Computed values

cubic In4AgNi3 (No. 229), shear strain of +2.25% between the [001] and [110] directions; PET-OMAD-S (machine-learned potential); energy relative to the unstrained cell: 1.255 meV/atom; shear stress: 1.126 GPa
monoclinic Zn2CdMg3Se6 (No. 8); r²SCAN; mean electron effective mass: 0.17 electron masses
orthorhombic Al4CO4 (No. 36), shear strain of +4.5% between the [010] and [100] directions; DD-RSH-CAM; calculated band gap: 6.48 eV
monoclinic Sc2GeO5 (No. 15), [010] axis strained uniaxially by +1%; AM05; calculated smallest direct gap: 4.320 eV
cubic AlFeRuTa (No. 216); N12; shear modulus (Hill average): 148.6 GPa; Young's modulus (Hill average): 371.8 GPa; elastic constant C11: 456.0 GPa; elastic constant C12: 145.7 GPa; elastic constant C44: 144.3 GPa
Ga5N2PAs2 (R3m), -2.4% biaxial strain in the (0001) plane, other dimensions held; GGA-PBEsol; calculated band gap: 0.00 eV
monoclinic Mg5CaSe6 (No. 12), +0.8% biaxial strain parallel to (100); HSE; lattice constant a: 6.766 Å; lattice constant b: 11.86 Å; lattice constant c: 6.839 Å; density: 4.083 g/cm³; mean distance to the nearest neighbour: 2.711 Å; shortest distance from Se to its first shell of neighbours: 2.667 Å
TaVTi2Se8 (P-1); r²SCAN; density of states within about 0.4 eV of the Fermi level: 0.399 states/eV per atom; spin polarisation near the Fermi level: 52.62 %; largest spin moment on one atom: 1.725 μB
orthorhombic ordered CrSCl0.5I0.5 (No. 25); TM; largest spin moment on one atom: 2.959 μB
orthorhombic MnOBr (No. 59); BEEF-vdW; density of states within about 0.2 eV of the Fermi level: 0.378 states/eV per atom; spin polarisation near the Fermi level: 100 %; largest spin moment on one atom: 3.807 μB
trigonal Ac2SiI2 (No. 164), lattice fixed to that of Ac2SiBr2; rev-vdW-DF2; shear modulus (Hill average): 19.58 GPa; Young's modulus (Hill average): 52.22 GPa; elastic constant C11: 75.03 GPa; elastic constant C12: 40.06 GPa; elastic constant C13: 45.63 GPa; elastic constant C33: 59.67 GPa
tetragonal Nb2N (No. 141), lattice fixed to that of Mo2N; GGA-PBEsol; calculated band gap: 0.00 eV [measured: unstrained Nb2N (phase not stated): band gap 0 eV (a metal, no gap)]
orthorhombic MnGaCu2Se4 (No. 39); SOGGA11 (remark: not the ground state; doubtful: it includes the strain energy of another functional's geometry); energy relative to the I-42m order: 6.264 meV/atom
cubic YbCsBr3 (No. 221); HSE; density: 4.913 g/cm³
orthorhombic Ir3La4Ge (No. 25), P = 4.5 GPa; MACE-MPA-0 (machine-learned potential); volume: 23.6 Å³ per atom
hexagonal SnAgY (No. 186), +2.4% biaxial strain parallel to (0001); GGA-PBEsol; volume: 23.7 Å³ per atom